{"compound": "TaC₂H₆SeCl₅", "space_group": "No. 36", "method": "r²SCAN+rVV10", "electron DOS effective mass [mₑ]": 13, "CB effective density of states at 300 K [cm^-3]": 1.2e+21, "energy separation between the two lowest conduction bands [eV]": 0.00, "effective mass (holes) [mₑ]": 3.4, "hole DOS effective mass [mₑ]": 4.5, "effective density of states for holes at T = 300 K [cm^-3]": 2.4e+20}
{"compound": "CoGa4", "space_group": "Im-3m", "method": "DFT-r2SCAN", "volume magnetization μ_0M [T]": 0.15, "spin polarization ratio at the Fermi level [%]": -13}